| Formula | Symmetry | System | Theory | Remark | Result |
|---|---|---|---|---|---|
| GaGe2SbTe5 | P3m1, #156 | - | LDA | doubtful: it includes the strain energy of another functional's geometry | formation energy from the elements -0.11 eV atom⁻¹ |
| GeSi2O6 | C2, #5 | lattice fixed to that of SnSi2O6 | r2SCAN | - | theoretical Eg^dir 5.401 eV |
| Pb2ZrTiO6 | Pmm2 | +1% biaxial strain in the (010) plane | PET-OMAD-S+D3(BJ) (machine-learned potential) | - | atomic volume 13.4 Å3/atom |
| Ga2AsSb | Pmn21 | - | PET-OMat-S (machine-learned potential) | - | Debye characteristic temperature from elastic data 277.5 K |
| Co2Th | Fd-3m, #227 | - | PBEsol | - | lowest zone-center optical phonon frequency (negative if imaginary) 97.85 cm⁻¹ |
| ordered InSe0.5S0.5 | P-6m2, #187 | P-6m2 atomic arrangement with 33% mixed pairs | PBE+D3(BJ) | - | theoretical VBM–CBM gap 0.50 eV |
| Mg2OsH6 | Fm-3m | - | optB88-vdW | - | atomic volume 8.3 Å3/atom |
| iron monosilicide (FeSi) | F-43m, #216 | - | LDA | doubtful | atomic volume 15.8 Å3/atom |